DFT results

With r²SCAN, we obtain for Cl at the W(001)/TiN(001) coincidence interface (1 solute per 0.80 nm², 8:9 surface unit cell match, twist angle 45°, TiN strain -0.2% and -0.2%) (remark: not checked against measurements; an idealized interface, with no sites tried inside the TiN) an energy change on moving the solute from a substitutional site in bulk W to the most stable segregation site of -4.16 eV.
Calculations on W(Ta) Σ3 (111)/[1-10] symmetric tilt grain boundary, bcc W host with Ta at the boundary (solute at the most compressed W site of the GB, 1 atom per 0.70 nm²) with r²SCAN (remark: this method missed its lab check) yield a segregation energy ΔE_seg from a bulk W substitutional site (negative if bound) of 0.57 eV.